DFT results

[TM] Ti4TaNb3Te4 in I4mm: theoretical E_gap = 0.00 eV
[HSE06] HfPdGe in P31m, Sb substituting for Ge (next to 6 Hf and 3 Pd), 1 in 9: substitutional energy = 0.68 eV
[TASK] LaVO4 in P21/c, In substituting for V, 1 in 4: total magnetic moment per cell = 2 μ_B, maximum local spin moment = 0.880 μ_B
[r2SCAN] CrFeRh14 in P4/mmm, point defect Fe_{Rh}⁰ (site 2 of 5), 32-atom cell, chemical potentials of the pure elements: ΔEf = -0.41 eV
[rMS-RPBEl] ilmenite-type CuVO3 in R-3, Y substituting for V, 1 in 8: total magnetic moment per cell = 2 μ_B, maximum local spin moment = 0.393 μ_B
[r2SCAN] WRh2 in I41/amd, (001)-oriented surface, thickness t = 11.5 Å: mean density of states in a window of roughly ±0.2 eV centred on EF = 0.831 states/eV per atom
[PET-OMAD-S (machine-learned potential)] Hf2Zn3 in Cmcm (remark: without LO-TO splitting): highest-frequency Γ mode without LO–TO splitting = 255 cm⁻¹
[LDA] Sc2Sn3Bi in I41/amd, point defect Zn_{Sn} (next to 2 Bi, 6 Sc and 4 Sn), sublattice concentration 1/12 (remark: doubtful: it includes the strain energy of another functional's geometry): substitutional energy = 0.51 eV
[r2SCAN+rVV10] Sc3GaO in P63/mmc, (10-10)-oriented surface, thickness t = 10.5 Å: theoretical E_gap = 0.00 eV
[SevenNet-l3i5 (machine-learned potential)] ZnGeO3 in Pnma, point defect Ga_{Zn}, sublattice concentration 1/8: substitutional energy = -0.24 eV
[r2SCAN] ZrTi3Co2Ge2 in Pm (remark: doubtful: the cell and its end members may not have kept one structure): energy of mixing ΔE_mix (reference states: Zr2CoGe and Ti2CoGe, both in space group Pmc21) = -6.710 meV/atom
[r2SCAN] Ge2Si13C in Cm, point defect P_{Si} (site 13 of 13), sublattice concentration 1/39: substitutional energy = 0.02 eV
[r2SCAN] CaYCu2Ge2 in P-3m1, point defect Cu_{Ge}⁰, 24-atom cell, chemical potentials of the pure elements (remark: doubtful): ΔEf = 1.64 eV
[PBEsol] Ta3W3Mo2 in Amm2, point defect Hf_{Ta} (next to 2 Mo, 2 Ta and 4 W), sublattice concentration 1/12: mean density of states in a window of roughly ±0.4 eV centred on EF = 0.617 states/eV per atom
[r2SCAN] YFe4Ge2 in P42/mnm, (100)-oriented surface, thickness t = 7.1 Å (remark: doubtful: it includes the strain energy of another functional's geometry): surface energy = 1.80 J m-2
[r2SCAN] Fe2ZnAl in P4/mmm: mean density of states in a window of roughly ±0.4 eV centred on EF = 0.548 states/eV per atom, spin polarisation near the Fermi level = -42.36 %, maximum local spin moment = 2.429 μ_B